At the rev-vdW-DF2 level, MoH2 adsorbed on the Mo(321) surface shows a shortest bond from adsorbate Mo to surface Mo of 2.37 Å, a shortest bond from adsorbate H to surface Mo of 1.97 Å and a longest Mo-H bond length within the adsorbate of 1.98 Å.